When the (001) facet of Y₁₇GaIr₆O₃₆ (P1, triclinic) is calculated with r²SCAN, the surface energy is 1.28 J/m2.
When the (110) facet of MgTaRh₂ (P4/mmm, tetragonal) is calculated with r²SCAN, the surface energy is 1.63 J/m2.
We ran r²SCAN+rVV10 on the (010) facet of K₂Zn₃Te₄ (Ibam, orthorhombic) and found that its surface energy is 0.36 J/m2.
When the (213̄0) facet of iridium monoboride (IrB) (P6̄m2, hexagonal) is calculated with r²SCAN, the surface energy is 2.17 J/m2.
When the (11-21) surface of Hf6NiBi2 (P-62m) (no spin) is calculated with r²SCAN, the surface energy is 1.58 J/m2.
When the (010) facet of ScCuZn (Amm2, orthorhombic) is calculated with r²SCAN, the surface energy is 1.61 J/m2.
We ran r²SCAN on the (111) facet of Ta₂Be₃ (Cmcm, orthorhombic) and found that its surface energy is 3.18 J/m2.
When the (114) facet of Mg₃Pd₃Zn₂ (Immm, orthorhombic) is calculated with r²SCAN, the surface energy is 1.15 J/m2.
When the (021) facet of GaAlTe₃ (Cc, monoclinic) is calculated with r²SCAN+rVV10, the surface energy is 0.49 J/m2.
When the (110) surface of Li2BaSrH6 (P4/mmm) is calculated with r²SCAN (remark: may be polar), the surface energy is 1.52 J/m2.
We ran r²SCAN on the (111̄) facet of Pd₅Si₂ (C2/c, monoclinic) and found that its surface energy is 1.39 J/m2.
When the (11-2) surface of Zr2NiGe (P21/m) (no spin) is calculated with r²SCAN, the surface energy is 1.62 J/m2.
When the (211) surface of ZrW2 (Fd-3m) is calculated with r²SCAN, the surface energy is 3.27 J/m2.
We ran r²SCAN+rVV10 on the (211) facet of TiCuGa₂ (P4/mmm, tetragonal) and found that its surface energy is 2.03 J/m2.
We ran r²SCAN+rVV10 on the (010) facet of Al₂Te₂Se (Cc, monoclinic) (remark: perhaps lowered by a distortion) and found that its surface energy is 0.56 J/m2.
We ran r²SCAN on the (311̄) facet of Pd₄AuB (C2/m, monoclinic) and found that its surface energy is 1.54 J/m2.